DFT results

1. La2GaAl2 (No. 12): DFT-r2SCAN avg. Bader vol. (La) 26.2 Å³, avg. Bader vol. (Ga) 31.4 Å³, avg. Bader vol. (Al) 24.0 Å³
2. Mg2Zr2Zn (I4/mmm): DFT-r2SCAN avg. Bader vol. (Mg) 12.3 Å³, avg. Bader vol. (Zr) 29.0 Å³, avg. Bader vol. (Zn) 20.5 Å³
3. Mn9Fe4Ga11 (No. 65): DFT-r2SCAN avg. Bader vol. (Mn) 12.7 Å³, avg. Bader vol. (Fe) 13.3 Å³, avg. Bader vol. (Ga) 15.3 Å³
4. Sr2MgWO6 (No. 14): DFT-r2SCAN avg. Bader vol. (Sr) 15.8 Å³, avg. Bader vol. (Mg) 4.5 Å³, avg. Bader vol. (W) 8.3 Å³, avg. Bader vol. (O) 13.2 Å³
5. K6MoP4 (No. 186): r²SCAN+rVV10 avg. Bader vol. (K) 23.2 Å³, avg. Bader vol. (Mo) 17.0 Å³, avg. Bader vol. (P) 43.1 Å³
6. LaCuSi2 (Cmcm): DFT-r2SCAN avg. Bader vol. (La) 21.3 Å³, avg. Bader vol. (Cu) 14.7 Å³, avg. Bader vol. (Si) 19.5 Å³
7. FeBr2·4H2O (No. 14): r²SCAN+U+rVV10 avg. Bader vol. (Fe) 10.3 Å³, avg. Bader vol. (O) 17.1 Å³, avg. Bader vol. (H) 2.2 Å³, avg. Bader vol. (Br) 37.7 Å³
8. RbNaPtS2 (No. 36): DFT-r2SCAN avg. Bader vol. (Rb) 24.9 Å³, avg. Bader vol. (Na) 10.9 Å³, avg. Bader vol. (Pt) 25.0 Å³, avg. Bader vol. (S) 29.5 Å³
9. LiCuPaS3 (No. 11): DFT-r2SCAN avg. Bader vol. (Li) 3.7 Å³, avg. Bader vol. (Cu) 12.0 Å³, avg. Bader vol. (Pa) 19.6 Å³, avg. Bader vol. (S) 26.2 Å³
10. Sc2CrInC (P4/mmm): DFT-r2SCAN avg. Bader vol. (Sc) 11.1 Å³, avg. Bader vol. (Cr) 15.1 Å³, avg. Bader vol. (In) 32.1 Å³, avg. Bader vol. (C) 15.4 Å³
11. C15H18Cl2S2 (No. 15): r²SCAN+rVV10 avg. Bader vol. (C) 9.5 Å³, avg. Bader vol. (H) 6.4 Å³, avg. Bader vol. (S) 25.9 Å³, avg. Bader vol. (Cl) 29.1 Å³
12. LiPbSmCl6 (P-31c): r²SCAN+rVV10 avg. Bader vol. (Li) 3.7 Å³, avg. Bader vol. (Pb) 24.3 Å³, avg. Bader vol. (Sm) 17.2 Å³, avg. Bader vol. (Cl) 32.8 Å³
13. Ca2Ru2Al (No. 71): DFT-r2SCAN avg. Bader vol. (Ca) 14.4 Å³, avg. Bader vol. (Ru) 30.9 Å³, avg. Bader vol. (Al) 13.8 Å³
14. Pd6ZnSb2 (No. 189): DFT-r2SCAN avg. Bader vol. (Pd) 17.0 Å³, avg. Bader vol. (Zn) 10.9 Å³, avg. Bader vol. (Sb) 17.5 Å³
15. Y2NiAl8 (No. 123): DFT-r2SCAN avg. Bader vol. (Y) 15.4 Å³, avg. Bader vol. (Ni) 28.3 Å³, avg. Bader vol. (Al) 17.2 Å³
16. Ba5PdAg (No. 11): DFT-r2SCAN avg. Bader vol. (Ba) 48.0 Å³, avg. Bader vol. (Pd) 45.7 Å³, avg. Bader vol. (Ag) 53.5 Å³
17. Sc12Ni5Bi (No. 71): DFT-r2SCAN avg. Bader vol. (Sc) 15.3 Å³, avg. Bader vol. (Ni) 26.8 Å³, avg. Bader vol. (Bi) 42.0 Å³
18. Ti4Ru3Rh (Pmmm): DFT-r2SCAN avg. Bader vol. (Ti) 9.2 Å³, avg. Bader vol. (Ru) 19.8 Å³, avg. Bader vol. (Rh) 19.7 Å³
19. CdP2O6 (No. 15): DFT-r2SCAN avg. Bader vol. (Cd) 14.1 Å³, avg. Bader vol. (P) 2.9 Å³, avg. Bader vol. (O) 16.6 Å³
20. TaCr2B6 (No. 191): DFT-r2SCAN avg. Bader vol. (Ta) 11.0 Å³, avg. Bader vol. (Cr) 8.6 Å³, avg. Bader vol. (B) 7.8 Å³
21. Ba3Lu2UO9 (No. 164): DFT-r2SCAN avg. Bader vol. (Ba) 24.0 Å³, avg. Bader vol. (Lu) 11.4 Å³, avg. Bader vol. (U) 13.7 Å³, avg. Bader vol. (O) 14.7 Å³
22. La6IrPt3 (P21/c): DFT-r2SCAN avg. Bader vol. (La) 26.1 Å³, avg. Bader vol. (Ir) 34.1 Å³, avg. Bader vol. (Pt) 36.8 Å³
23. TaVP4 (No. 8): DFT-r2SCAN avg. Bader vol. (Ta) 12.3 Å³, avg. Bader vol. (V) 8.9 Å³, avg. Bader vol. (P) 16.9 Å³
24. Cs2BaZn3F12 (No. 166): DFT-r2SCAN avg. Bader vol. (Cs) 35.2 Å³, avg. Bader vol. (Ba) 23.1 Å³, avg. Bader vol. (Zn) 7.6 Å³, avg. Bader vol. (F) 14.9 Å³
25. ScRu2B3 (No. 63): DFT-r2SCAN avg. Bader vol. (Sc) 9.5 Å³, avg. Bader vol. (Ru) 14.9 Å³, avg. Bader vol. (B) 8.0 Å³
26. Sc3Ru2 (I4/mmm): DFT-r2SCAN avg. Bader vol. (Sc) 12.2 Å³, avg. Bader vol. (Ru) 27.6 Å³
27. CaAg4P2 (R-3m): DFT-r2SCAN avg. Bader vol. (Ca) 13.7 Å³, avg. Bader vol. (Ag) 18.0 Å³, avg. Bader vol. (P) 22.9 Å³
28. YAgSeS (Cmm2): DFT-r2SCAN avg. Bader vol. (Ag) 20.6 Å³, avg. Bader vol. (Y) 14.7 Å³, avg. Bader vol. (Se) 30.1 Å³, avg. Bader vol. (S) 27.3 Å³
29. Ni3Ga2Te2 (No. 166): DFT-r2SCAN avg. Bader vol. (Ni) 13.4 Å³, avg. Bader vol. (Ga) 19.3 Å³, avg. Bader vol. (Te) 31.6 Å³
30. Pt2B (No. 194): DFT-r2SCAN avg. Bader vol. (Pt) 16.3 Å³, avg. Bader vol. (B) 5.7 Å³
31. Nb2AuGa3 (No. 194): DFT-r2SCAN avg. Bader vol. (Nb) 16.6 Å³, avg. Bader vol. (Au) 20.5 Å³, avg. Bader vol. (Ga) 13.9 Å³
32. MgNi5Al4 (P4/mmm): DFT-r2SCAN avg. Bader vol. (Mg) 5.5 Å³, avg. Bader vol. (Ni) 18.6 Å³, avg. Bader vol. (Al) 5.8 Å³